ZnS (space group F-43m), Cl on S's site at the Zn core of the 30° Shockley partial, Burgers vector 1/6⟨112⟩, line along ⟨110⟩, glide plane (111), core structure: glide set, unreconstructed, one defect per 15.2 Å of line by r²SCAN (remark: this method missed its lab check in Si; only the best place tried, as it's hardly bound or is repelled; includes the potential of a charged line, which depends on the cell) => binding energy to the dislocation (positive if they attract, charge +1) -0.27 eV
molybdenum (Mo) (space group No. 229), Mo-site Cr at an edge dislocation with b ∥ ⟨100⟩, Burgers vector ⟨100⟩, line along ⟨011⟩, glide plane (011), one defect per 8.9 Å of line by RPBE on PBEsol geometries (remark: the same calculation in r2SCAN missed its lab check in other metals) => binding energy to the dislocation (positive if they attract) 0.99 eV
Si (space group Fd-3m), interstitial As at the 30° Shockley partial, Burgers vector 1/6⟨112⟩, line along ⟨110⟩, glide plane (111), core structure: glide set, with its core atoms paired along the line, one defect per 15.4 Å of line by r²SCAN (remark: this method missed its lab check) => binding energy to the dislocation (positive if they attract, charge 0) 2.07 eV, binding energy to the dislocation (positive if they attract, charge -1) 2.12 eV
gallium nitride (GaN) (space group No. 186), substitutional Sc on the Ga site at a pure-screw threading dislocation (b = c), Burgers vector [0001], line along [0001], lowest core structure found, one defect per 10.4 Å of line by HSE06 on r2SCAN geometries (remark: the same calculation in r2SCAN missed its lab check in Si) => binding energy to the dislocation (positive if they attract, Fermi level 1.36 eV above the valence band) 0.89 eV, binding energy to the dislocation (positive if they attract, Fermi level 3.07 eV above the valence band) 1.06 eV
tantalum (Ta) (space group No. 229), Ta-site Pd impurity at the edge dislocation (b = 1/2⟨111⟩), Burgers vector 1/2⟨111⟩, line along ⟨112⟩, glide plane (110), one defect per 8.0 Å of line by PBEsol (remark: the same calculation in r2SCAN missed its lab check) => binding energy to the dislocation (positive if they attract) 0.30 eV
gallium arsenide (GaAs) (space group No. 216), Cr_Ga at the As core of the perfect 60° dislocation, Burgers vector 1/2⟨110⟩, line along ⟨110⟩, glide plane (111), core structure: glide set, with a 5/7 ring and a single period, one defect per 16.0 Å of line by HSE06 on r2SCAN geometries (remark: the same calculation in r2SCAN missed its lab check in Si) => binding energy to the dislocation (positive if they attract, Fermi level 0.17 eV above the valence band) 0.97 eV, binding energy to the dislocation (positive if they attract, Fermi level 1.08 eV above the valence band) 0.78 eV
platinum (Pt) (space group No. 225), Mn_Pt at the 60° 1/2⟨110⟩ dislocation, Burgers vector 1/2⟨110⟩, line along ⟨110⟩, glide plane (111), one defect per 8.3 Å of line by RPBE on PBEsol geometries (remark: the same calculation in r2SCAN missed its lab check in other metals; only the best place tried, as it's hardly bound or is repelled) => binding energy to the dislocation (positive if they attract) 0.01 eV
Ge (space group Fd-3m), Se on Ge's site at the Lomer edge dislocation, Burgers vector 1/2⟨110⟩, line along ⟨110⟩, glide plane (001), core structure: 5/7 ring, one defect per 16.1 Å of line by r²SCAN (remark: this method missed its lab check in Si; may be much too strong, as the cell's other dislocations add to the shear; the clean dislocation would itself be charged; the crystal between the cell's cores is strongly sheared) => binding energy to the dislocation (positive if they attract, charge +2) 0.67 eV
silicon carbide (SiC) (space group No. 216), Sc substituting for Si at the C core of the Lomer edge dislocation, Burgers vector 1/2⟨110⟩, line along ⟨110⟩, glide plane (001), core structure: 5/7 ring, one defect per 12.3 Å of line by r²SCAN (remark: this method missed its lab check in Si; the crystal between the cell's cores is strongly sheared) => binding energy to the dislocation (positive if they attract, charge -1) 2.72 eV
Zr (space group P63/mmc), Ru on Zr's site at the prismatic ⟨a⟩ edge dislocation, Burgers vector 1/3⟨11-20⟩, line along [0001], glide plane (1-100), one defect per 10.2 Å of line by PBEsol (remark: the same calculation in r2SCAN missed its lab check in other metals) => binding energy to the dislocation (positive if they attract) 1.22 eV
indium phosphide (InP) (space group No. 216), Si substituting for P at the In core of a 30° Shockley partial, Burgers vector 1/6⟨112⟩, line along ⟨110⟩, glide plane (111), core structure: glide set, with its core atoms paired along the line, one defect per 16.7 Å of line by dielectric-dependent r2SCAN hybrid on r2SCAN geometries (remark: the same calculation in r2SCAN missed its lab check in Si; includes the potential of a charged line, which depends on the cell) => binding energy to the dislocation (positive if they attract, Fermi level 65% of the way up the gap, charge +1 at the core and -1 in the bulk) 0.36 eV
gallium antimonide (GaSb) (space group No. 216), Ga-site Si in the core of the 90° Ga-core Shockley partial, Burgers vector 1/6⟨112⟩, line along ⟨110⟩, glide plane (111), core structure: glide set, with the double-period reconstruction, one defect per 17.3 Å of line by r²SCAN (remark: this method missed its lab check in Si; includes the potential of a charged line, which depends on the cell) => binding energy to the dislocation (positive if they attract, Fermi level 0.07 eV above the valence band) 0.55 eV, binding energy to the dislocation (positive if they attract, Fermi level 0.37 eV above the valence band) 0.55 eV
AlAs (space group F-43m), Fe on Al's site at the Al core of the 90° Shockley partial, Burgers vector 1/6⟨112⟩, line along ⟨110⟩, glide plane (111), core structure: glide set, with the double-period reconstruction, one defect per 16.1 Å of line by dielectric-dependent r2SCAN hybrid on r2SCAN geometries (remark: the same calculation in r2SCAN missed its lab check in Si; includes the potential of a charged line, which depends on the cell) => binding energy to the dislocation (positive if they attract, Fermi level at mid-gap, charge +1 at the core and -1 in the bulk) 0.82 eV
ZnSe (space group F-43m), interstitial Cu at the Zn core of the 30° Shockley partial, Burgers vector 1/6⟨112⟩, line along ⟨110⟩, glide plane (111), core structure: glide set, unreconstructed, one defect per 16.0 Å of line by HSE06 on r2SCAN geometries (remark: the same calculation in r2SCAN missed its lab check in Si; only the best place tried, as it's hardly bound or is repelled; includes the potential of a charged line, which depends on the cell) => binding energy to the dislocation (positive if they attract, charge +1) -0.06 eV
cadmium telluride (CdTe) (space group No. 216), interstitial Cu at the core of the 30° Shockley partial dislocation with Te core atoms, Burgers vector 1/6⟨112⟩, line along ⟨110⟩, glide plane (111), lowest core structure found, one defect per 18.5 Å of line by r²SCAN (remark: this method missed its lab check in Si; includes the potential of a charged line, which depends on the cell) => binding energy to the dislocation (positive if they attract, Fermi level 0.51 eV above the valence band) 1.20 eV, binding energy to the dislocation (positive if they attract, Fermi level 1.12 eV above the valence band) 1.20 eV
aluminum antimonide (AlSb) (space group No. 216), Sb-site Te in the core of the 30° Sb-core Shockley partial, Burgers vector 1/6⟨112⟩, line along ⟨110⟩, glide plane (111), core structure: glide set, with its core atoms paired along the line, one defect per 17.5 Å of line by r²SCAN (remark: this method missed its lab check in Si; the core shifts or is rebuilt, so it depends on the defects' spacing; includes the potential of a charged line, which depends on the cell) => binding energy to the dislocation (positive if they attract, Fermi level at mid-gap, charge -1 at the core and +1 in the bulk) 1.02 eV, binding energy to the dislocation (positive if they attract, charge +1) -0.04 eV
carbon (C) (space group No. 227), C-site N impurity at the 90-degree Shockley partial dislocation, Burgers vector 1/6⟨112⟩, line along ⟨110⟩, glide plane (111), core structure: glide set, with the double-period reconstruction, one defect per 10.1 Å of line by r²SCAN (remark: this method missed its lab check in Si) => binding energy to the dislocation (positive if they attract, Fermi level at mid-gap, charge 0 at the core and +1 in the bulk) 1.62 eV, binding energy to the dislocation (positive if they attract, charge +1) 0.41 eV, binding energy to the dislocation (positive if they attract, charge 0) 2.23 eV, binding energy to the dislocation (positive if they attract, charge -1) 3.16 eV
AlN (space group P63mc), C on N's site at the perfect basal screw dislocation, Burgers vector 1/3⟨11-20⟩, line along ⟨11-20⟩, core structure: shuffle set, in the middle of a six-membered ring, one defect per 12.4 Å of line by HSE06 on r2SCAN geometries (remark: the same calculation in r2SCAN missed its lab check in Si) => binding energy to the dislocation (positive if they attract, charge -1) 0.76 eV, binding energy to the dislocation (positive if they attract, charge 0) 1.42 eV
niobium (Nb) (space group No. 229), Cl interstitial at the 1/2⟨111⟩ edge dislocation, Burgers vector 1/2⟨111⟩, line along ⟨112⟩, glide plane (110), one defect per 8.0 Å of line by RPBE on PBEsol geometries (remark: the same calculation in r2SCAN missed its lab check in other metals) => binding energy to the dislocation (positive if they attract) 1.17 eV